Calculated properties

- SiGe (Imm2), -0.8% biaxial strain in the (001) plane: evGW0@r2SCAN calculated band gap 0.5 eV [experiment: Si0.5Ge0.5 (alloy, amorphous): optical gap = 1.45 eV (film, hydrogenated a-Si,Ge:H, about 50 at.% Ge, glow discharge, Tauc plot)]